manganese sulfide (MnS$_3$) in Pnnm / DFT-PBE / mass per unit volume 3.75 g/cm³ / energy relative to competing phases 81 meV atom⁻¹ / E$_{coh}$ per atom 3.62 eV atom⁻¹ / DOS(E$_F$) 0.21 per eV per atom
indium chromium fluoride (InCrF$_5$) in C2/c / r²SCAN+U+rVV10 / mass per unit volume 4.33 g/cm³ / energy relative to competing phases 89 meV atom⁻¹
lanthanum oxide iodide (LaOI) in P4/nmm / vdW-DF-cx / mass per unit volume 6.10 g/cm³ / energy relative to competing phases -174 meV atom⁻¹
N1 Nb1 Te1 in Pmmn / DFT (r2SCAN) / mass per unit volume 5.87 g/cm³ / DOS(E$_F$) 0.183 per eV per atom
(Se2S6)(I2) in P2/c / r²SCAN+D4 / mass per unit volume 3.14 g/cm³
calcium tetrahydroborate (Ca(BH$_4$)$_2$) in P$\bar{4}$2m / DFT (r2SCAN) / mass per unit volume 1.11 g/cm³ / energy relative to competing phases 34 meV atom⁻¹; vs expt.: Ca(BH4)2 (phase not stated): density = 1.069 g/cm³
Gd-Pt-Ga compound GdPt$_3$Ga$_6$ in P$\bar{6}$m2 / DFT (r2SCAN) / mass per unit volume 10.98 g/cm³ / E$_{coh}$ per atom 4.45 eV atom⁻¹ / DOS(E$_F$) 0.335 per eV per atom
dysprosium copper sulfide (DyCuS$_2$) in P3m1 / vdW-DF3-opt2 / mass per unit volume 6.03 g/cm³ / energy relative to competing phases 27 meV atom⁻¹
potassium vanadium tungsten bromide (KVWBr$_6$) in P312 / r²SCAN+U / mass per unit volume 4.24 g/cm³
CaMn2SbN in Cmcm / DFT (r2SCAN) / mass per unit volume 5.17 g/cm³ / E$_{coh}$ per atom 3.86 eV atom⁻¹
Cs3 Ni1 O6 in C2/c / r²SCAN+U / mass per unit volume 3.92 g/cm³ / energy relative to competing phases 25 meV atom⁻¹
Ni3S2 in R32 / DFT (r2SCAN) / mass per unit volume 6.07 g/cm³ / E$_{coh}$ per atom 4.41 eV atom⁻¹ / DOS(E$_F$) 0.404 per eV per atom; vs expt.: density = 5.82 g/cm³ (heazlewoodite, directly measured, natural mineral), cohesive energy = 4.3 eV per atom
chromium uranium oxide (CrUO$_6$) in C2 / r²SCAN+U / mass per unit volume 4.47 g/cm³ / energy relative to competing phases -26 meV atom⁻¹
Ce-Mg-Pt compound CeMgPt in P$\bar{6}$2m / DFT (r2SCAN) / mass per unit volume 8.79 g/cm³ / E$_{coh}$ per atom 4.70 eV atom⁻¹ / DOS(E$_F$) 1.22 per eV per atom
cobalt vanadium chloride (CoV$_2$Cl$_6$) in Pnn2 / r²SCAN+U+rVV10 / mass per unit volume 3.28 g/cm³ / energy relative to competing phases 67 meV atom⁻¹
Sc-Ga compound Sc$_4$Ga$_{13}$ in Cmmm / DFT (r2SCAN) / mass per unit volume 6.05 g/cm³ / energy relative to competing phases 105 meV atom⁻¹ / E$_{coh}$ per atom 3.50 eV atom⁻¹ / DOS(E$_F$) 0.35 per eV per atom